DFT results

compound  space group  method  net moment [μB per atom]
LaNi₂Sb₂  I4/mmm  r²SCAN  0.00